{"formula": "pristine (0001) facet of alpha-Al₂O₃", "case": "band of the antisymmetric Al-O stretch of O bonded to three Al and Hf (mixed with the symmetric Hf-O stretch of O bonded to three Al and Hf; Al-O stretch of O bonded to three Al and Hf; the higher in wavenumber of 2 such; one mode per cell) at the reacting site before the step HfCl3* → HfCl2* + Cl* (earlier: HfCl4 dissociates at its bond to Cl), cell covering 1.4 square nanometres", "xc": "DFT (PBEsol)", "remark": "not checked against measurements; other bonds also changed, which the equation doesn't show", "per-cell infrared absorption intensity for light polarized normal to the surface [km/mol]": 44}
{"formula": "clean monoclinic HfO₂(1̄11) slab", "case": "surface Hf atom (bonded to 6 O, and to O of the adsorbate; 1.1 Å below the adsorbate-free surface's top heavy atom; one of 3 alike) beside the adsorbed product of the step Ti(OiPr)4 → Ti(OiPr)3* + OiPr*, adsorbed at a surface density of 0.76 × 10¹⁴ per cm²", "xc": "PBEsol ΔSCF on r²SCAN+rVV10 geometries", "remark": "its lab check passed, but had no case like this; the product may have lower forms; less sure for a transition metal in a compound", "Hf 4f7/2 binding energy shift relative to the substrate peak [eV]": -0.04}
{"formula": "surface reaction Mo(N(CH₃)₂)4(a) → Mo(CH₃NCH₂)(N(CH₃)₂)3(a) + H(a) on Mo(321) with a preadsorbed CO density of 6.6 nm⁻²", "case": "1.67 nm² of surface per periodic cell", "xc": "rev-vdW-DF2", "C-H bond length in the transition state (breaking bond) [Å]": 1.57, "imaginary frequency of the transition state (magnitude, rigid slab) [cm⁻¹]": 917, "net Bader charge of the adsorbate at the transition state [e]": -0.22, "zero-point vibrational energy correction to the forward reaction barrier [eV]": -0.16}
{"formula": "the aqueous oxidation of the Si-H bond of SiH-H on an edge of a ten-atom cage cut from silicon and capped with H, as on a (100) face (a cluster model of silicon) by ClO⁻", "case": "3 further explicit waters, etchant at 1 mol/L, multistep oxidation", "xc": "ωB97M-V/SMD//B3LYP-D4", "remark": "this method missed its lab check; only the oxidant's O transfer was searched, and its Cl transfer may be much faster", "gas-phase ΔE_el part of the activation Gibbs energy at 25 °C [kJ mol⁻¹]": -42.3, "implicit-solvent correction to the activation free energy at 25 °C [kJ mol⁻¹]": 74.7, "contribution of the zero-point energy change to the free energy of activation at 25 °C [kJ mol⁻¹]": 4.6, "thermal enthalpy correction to ΔG‡ (excluding ZPE) at 25 °C [kJ mol⁻¹]": -0.1, "-TΔS term in the Gibbs free energy barrier at 25 °C [kJ mol⁻¹]": 57.6}
{"formula": "H⁺ release from [Co(C₃H₄N₂)₂(H₂O)₄]²⁺ yielding [Co(C₃H₄N₂)₂(OH)(H₂O)₂]⁺ + H₂O in water", "case": "ligand, in any protonation state: imidazole", "xc": "PBE0-D3(BJ)/SMD//B3LYP-D4 with 12 explicit outer waters", "remark": "the same calculation in ωB97M-V/SMD missed its lab check; the method's mean absolute error on like measurements is 2.2 log units", "negative base-10 logarithm of the acid dissociation constant at 25 °C": 6.0}
{"formula": "Ru", "sg": "P6₃/mmc, hexagonal", "case": "interstitial O paired with Mg substituting for Ru, 3.11 Å pair in a 96-site cell, 2 host atoms common to both first shells, O–Ru coordination number 4", "xc": "PBEsol on rescaled r²SCAN geometries", "remark": "not checked against measurements", "binding energy (positive for attraction) [eV]": 0.184}
{"formula": "Al adatom/4H-SiC(0001):H (one H on each outermost Si)", "xc": "DFT (PBEsol)", "remark": "the same calculation in r2SCAN+rVV10 missed its lab check on metal adatoms", "energy change on adsorbing an isolated atom on the surface (negative if bound) [eV]": -0.619}
{"formula": "h-BN", "case": "magnesium–vacancy defect pair (Mg_B–V_N), at the measured lattice, charge -1, spin 1/2, about Cs symmetry, nucleus: N with 3 B at 1.43 to 1.46 Å, 1.46 Å from the atom with the most spin, mean of 2 alike", "xc": "r²SCAN on HSE06 geometries", "¹⁴N quadrupole coupling constant e²qQ/h [MHz]": -0.46, "N↑ − N↓ in the atom's Voronoi cell [electrons]": 0.007}
{"formula": "pristine Rh(111)", "case": "band of the symmetric Rh-F stretch of F bonded to three Rh (one mode per cell) at the reacting site after the step MoF6 → MoF5* + F*, cell covering 1.0 square nanometres", "xc": "r²SCAN+rVV10", "remark": "not checked against measurements; the product may have lower forms", "per-cell infrared absorption intensity for light polarized normal to the surface [km/mol]": 5.5}
{"formula": "wurtzite Zn0.67Mg0.33O with Sn on 4.17% of the cation sites and compensating vacancies on 4.17% of the cation sites", "case": "stress-free, one quasi-random Zn28Mg16Sn2O48 cell, uniform polarization reversal through the layered hexagonal structure", "xc": "HSE06 on r²SCAN+rVV10 geometries", "remark": "not checked against measurements", "ferroelectric switching barrier [meV per formula unit]": 26.3}
{"formula": "polar orthorhombic (Pca21) HfO2 with Ca on 3.12% of the cation sites and Ta on 6.25% of the cation sites", "case": "stress-free, one quasi-random Hf29Ta2CaO64 cell", "xc": "hybrid DFT (HSE06)", "remark": "not checked against measurements", "calculated E_g (counting any defect levels) [eV]": 5.38}
{"formula": "H-passivated Ge(100)-(2×1), each dimer atom bonded to one H", "case": "reaction Ge-H* + SiH(NMe2)3 → Ge-SiH(NMe2)2* + HNMe2 (ligand exchange on a hydrogen-ended surface), cell cross-section 1.28 nm² parallel to the surface", "xc": "r²SCAN+rVV10", "remark": "not checked against measurements; includes a rearrangement after desorption", "maximum uphill energy along the full pathway through desorption, from any state to any later one [eV]": 0.76}
{"formula": "substitutional P on the Si sublattice at the Σ3 (112)[11̄0] symmetric tilt boundary in fluorite CoSi₂", "case": "2.89 at/nm² of solute", "xc": "LAK + Landauer transport", "remark": "the same calculation in r2SCAN missed its lab check on pure metals' clean boundaries; the solute hardly binds there; the solute's site lies off the boundary plane; may not be converged", "solute-induced increase in specific grain boundary resistance [fΩ m²]": 0.24, "areal resistance [fΩ m²]": 2.04, "R̄ [%]": 62.2, "Landauer conductance per unit area [×10¹⁵ S/m²]": 0.3048}
{"formula": "V_Al near the Si₃N₄/Al₀.₂₅Ga₀.₇₅N interface on the polar faces of Al₀.₂₅Ga₀.₇₅N", "case": "d = 5.8 Å from interface 1 on the Al₀.₂₅Ga₀.₇₅N side, metal-polar Al₀.₂₅Ga₀.₇₅N (0001) contacting Si₃N₄, 4×N coordination", "xc": "TASK", "remark": "one site in one model; not converged with the cell's size; the same calculation in HSE06 missed its lab check", "U_eff (q = -2) [eV]": 0.51}
{"formula": "the gas-phase silylation MoBr4 + Si2Cl6 → Mo(SiCl3)Br3 + SiBrCl3", "xc": "ωB97X-D3(BJ)", "ΔS‡ for the triplet channel referenced to the isolated reactants (T = 298 K, p = 1 bar) [J/(mol K)]": -200.1, "zero-point energy contribution to the activation enthalpy relative to the separated reactants on the triplet pathway [kJ mol⁻¹]": 2.6}
{"formula": "clean β2(2×4)-reconstructed GaAs(001)", "case": "reaction Sb(CH3)3(g) → Sb(CH3)2* + CH3* (dissociative adsorption) at the two atoms of one dimer (bare As and bare As), dimer of the uppermost layer, lateral cell area of 2.55 nm²", "xc": "transition-state theory on r²SCAN+rVV10", "remark": "this method missed its lab check on barriers; a higher saddle may lie on the way", "base-10 logarithm of the per-site rate (s⁻¹, per free site) of barrier crossing from the gas at 1 Torr and 400 °C": -13.5, "base-10 logarithm of the per-site rate (s⁻¹, per free site) of barrier crossing from the gas at 1 Torr and 550 °C": -10.8, "base-10 logarithm of the per-site rate (s⁻¹, per free site) of barrier crossing from the gas at 1 Torr and 700 °C": -8.8}
{"formula": "Hf₀.₅Zr₀.₅O₂ in the centrosymmetric orthorhombic Pbcn structure with scandium substituting for 6.25% of the cations and hydrogen for 3.12% of the anions", "case": "fully relaxed Hf₁₅Zr₁₅Sc₂O₆₂H₂ supercell, one special quasi-random structure", "xc": "r²SCAN+rVV10", "mean Bader charge on Sc atoms [e]": 2.12, "mean Bader charge on Hf atoms [e]": 2.73, "mean Bader charge on Zr atoms [e]": 2.70, "mean Bader charge on O atoms [e]": -1.36, "mean Bader charge on H atoms [e]": -0.67}
{"formula": "zinc-blende GaP", "sg": "F-43m", "case": "N on P's site next to Si on Ga's site, charge -1, atom: Ga with 1 N at 1.95 Å and 3 P at 2.35 to 2.42 Å, 2.0 Å from the defect", "xc": "PBEsol ΔSCF on r²SCAN geometries", "remark": "such values missed their lab check, which had only other elements; one k-point can split like atoms by about 0.3 eV", "Ga 2p core-level binding energy shift from the defect-free crystal [eV]": -0.21}
{"formula": "XeF₂ adsorbed on hydroxylated wurtzite ZnO(0001) with 5.6 bridging OH per nm²", "case": "molecularly adsorbed at 0.92 per nm²", "xc": "ωB97M-V//r²SCAN+rVV10", "remark": "not checked against measurements; the slab has an unscreened polarization field; at best metastable, as a reacted form is lower in r2SCAN+rVV10", "adsorption energy E_ads (negative = exothermic) [eV]": -0.43}
{"formula": "α-quartz SiO₂", "sg": "P3₂21, trigonal", "case": "tin–vacancy defect pair (Sn_Si–V_Si), μ_tot(q = -1) = 1 μB, μ_tot(q = -2) = 0 μB, q = -2 in a metastable atomic configuration", "xc": "HISS", "remark": "the same atoms are lower as another defect; it has rearranged away from the named sites; such values missed their lab check", "vertical photoluminescence energy for electron capture at charge -1 [eV]": 2.76, "vertical optical ionization energy, electron to the conduction band, initial charge state -2 [eV]": 6.32, "vertical emission energy for radiative hole capture at charge state -2 [eV]": 2.65, "vertical photoionization energy for hole emission from charge state -1 [eV]": 6.22}
{"formula": "I-doped ZnSe (F-43m, 6.25% of Se sites substituted, 1.4×10²¹ cm⁻³)", "case": "periodically doped with neutral impurities, r2SCAN cell parameters from before doping, excluding SOC", "xc": "LAK on r²SCAN geometries", "remark": "the same calculation in HSE06 missed its lab check; the sampled k-points may miss some valleys", "optical band gap widening (undoped host, same electron concentration, jellium background) [eV]": 1.370, "optical effective mass of the undoped host with the same number of electrons added in a jellium background [mₑ]": 0.412, "bare plasma energy of the jellium-doped host at the same electron density [eV]": 2.14}
{"formula": "ZrC", "sg": "Fm3̄m, cubic", "case": "vacancy-mediated migration of magnesium, Zr-substitutional, in a pair with V_Zr, rich limits at Δμ_i = 0 or zero vacancy formation energy, whichever is reached first, without other compounds", "xc": "RPBE on r²SCAN geometries", "remark": "the same calculation in r2SCAN missed its lab check; a lower path may be missing; diffusion in real samples may be far faster", "Q with thermal equilibrium vacancies (Zr-rich limit) [eV]": 10.05, "Q with thermal equilibrium vacancies (C-rich limit) [eV]": 9.17}
{"formula": "a bilayer of α-In2Se3-type Al2Se3 (fourfold side down) midway between AbBcA BaAcB and AbBcA CbBaC stacking", "case": "sites lettered from the bottom, anions in capitals", "xc": "rev-vdW-DF2", "remark": "not checked against measurements; rough, as the gap is nearly or fully closed; sensitive to the choice of valence shells", "E_rel (reference: AbBcA BaAcB stacking) [meV per unit cell]": 15.75, "spacing of the atomic planes bounding the van der Waals gap [Å]": 3.369}
{"formula": "MgZnO2", "sg": "Pmc21", "case": "interstitial K, an ordered alloy", "xc": "DFT (r2SCAN)", "net atomic charge of K from Bader analysis, defect charge state +1 [e]": 0.73}